Computed values

| formula | system | method | remark | net Mo atom uptake per ALD cycle at 300 °C [atoms/nm²] | net Mo atom uptake per ALD cycle at 400 °C [atoms/nm²] |
|---|---|---|---|---|---|
| thermal atomic layer deposition of Mo on Mo(110) from Mo(C6H6)2 and H2, with Mo(C6H6)2 dosed first | doses: 10 Pa for 2 s then 100 Pa for 10 s, with 5 s purges | a mean-field microkinetic model on RPBE//rev-vdW-DF2 (worse than guessing on published processes) | this model missed its lab check; the model has no sink for the precursor's carbon, so any that stays limits growth; no growth of Mo, with solid Mo2C favoured; that may be false, as this functional puts deposition too far uphill; the precursor alone deposits more if its residues can form a compound; a gap in growth may be false, as a full layer can jam in the model | 0.00 | 0.00 |